DFT results

DFT (PBEsol) gives the calcium titanium tin oxide Ca2TiSnO6 (space group P4/mmm) (remark: doubtful) a conduction-band effective mass of 0.63 m_0.
DFT (PBE) gives InGa3Al2N6 (space group Cm) (-1.5% biaxial strain in the (001) plane) a calculated lowest direct bandgap of 2.089 eV.